Calculated properties

Formula, Space group, Case, Method, Density [g/cm³], Mean distance to the nearest neighbour [Å], Lattice constant a [Å], Lattice constant b [Å], Lattice constant c [Å], Β of the conventional cell [°]
monoclinic TiZrHf₂C₂Si₂, Pm, 1 + 1 superlattice, r2SCAN meta-GGA, 8.128, 2.266, 4.892, 3.314, 7.350, 98.84